DFT results

According to hybrid DFT (HSE06), Ba2Pd6GaAs [R-3m] has a bulk elastic modulus of 81 GPa. At the PET-OMat-S (machine-learned potential) level, Cd6Cs3Rb3AsP5 [P31m] shows a bulk elastic modulus of 24 GPa.